Calculated properties

formula & space group & theory & wavelength (dip in reflectance) [nm] & reflectance (dip in reflectance) [%] \\
\hline
CaZnGe & P63/mmc & r2SCAN & 720 & 52 \\